{"compound": "Ag2PbTe3", "space_group": "Imm2, orthorhombic", "method": "SOGGA", "volume [A^3/atom]": 33}